DFT results

Task: estimate the MACE-MPA-0 (machine-learned potential) result for GaBAl$_{3}$O$_{8}$ [Cm, No. 8].
Answer: bulk modulus 111 GPa

Q: What does DFT-HSE06 give for PbNiRb$_{2}$O$_{4}$ [P2/m, No. 10]?
A: The largest spin moment on one atom is 1.755 μB.